{"formula": "α-Al2O3", "sg": "R-3c", "case": "complex of oxygen-site chlorine and aluminum-site gallium, charge +2, spin 1/2, about C1 symmetry, nucleus: Al with 6 O at 1.83 to 1.98 Å, 1.94 Å from the atom with the most spin", "xc": "hybrid DFT (HSE06)", "remark": "the isotropic part lacks core polarization", "smallest-magnitude principal value of the ²⁷Al hyperfine tensor [MHz]": -11.4, "aluminum-27 A-tensor principal value ranked second by magnitude [MHz]": -13.8, "aluminum-27 A-tensor principal value with the largest magnitude [MHz]": -13.9}
{"formula": "wurtzite AlN", "sg": "P63mc", "case": "complex of aluminum-site calcium and aluminum-site gallium, charge 0, spin 1/2, about C1 symmetry, nucleus: Al with 4 N at 1.86 to 1.93 Å, 1.93 Å from the atom with the most spin", "xc": "hybrid DFT (HSE06)", "remark": "the isotropic part lacks core polarization", "smallest-magnitude principal value of the ²⁷Al hyperfine tensor [MHz]": -20.3, "aluminum-27 A-tensor principal value ranked second by magnitude [MHz]": -22.6, "aluminum-27 A-tensor principal value with the largest magnitude [MHz]": -23.5}